crystal	symmetry	functional	remark	result
orthorhombic Ta₃NbW₂Pt₂	Pmm2	HSE06	-	density of states within about 0.2 eV of the Fermi energy 0.512 states/eV per atom
UNi2Si2	P4/nmm	PBEsol+SOC	not the ground state; doubtful	density of states within about 0.2 eV of the Fermi energy 1.602 states/eV per atom; largest atomic spin magnetic moment 1.091 μB; largest single-atom μ_orb (magnitude) 1.762 μB
ScPdGa	P-62m	SCAN	-	density of states within about 0.2 eV of the Fermi energy 0.580 states/eV per atom
rhombohedral HgSbAs	R3m	optB88-vdW	-	density of states within about 0.2 eV of the Fermi energy 0.210 states/eV per atom; average band velocity magnitude at E_F 6.142 10⁵ m/s